Computed values

Calculations on the neutral Sc_P defect in Sc₂Rh₅P₂ in P4/mmm (36-atom supercell, referenced to the pure elements) with rVV10 (remark: doubtful: it includes the strain energy of another functional's geometry) yield a defect formation energy of 2.81 eV.
With HSE06, we obtain for the neutral V_Al defect (next to 2 As and 2 P) in ordered Ga₀.₂₅Al₀.₇₅P₀.₅As₀.₅ in P4̄m2 (32-atom supercell, referenced to the pure elements) (remark: doubtful: it includes the strain energy of another functional's geometry) a defect formation energy of 5.40 eV.
Calculations on a neutral Cd-on-Sn antisite in ilmenite CdSnO3 in R-3 (40-atom cell, from the pure elements) with HSE06 (remark: doubtful: it includes the strain energy of another functional's geometry) yield a defect formation energy of 6.02 eV.
Calculations on the neutral V_O defect (next to 1 Cd and 3 Zn) in CdZn₅O₆ in C222 (24-atom supercell, referenced to the pure elements) with MACE-MPA-0 (machine-learned potential) yield a defect formation energy of 3.74 eV.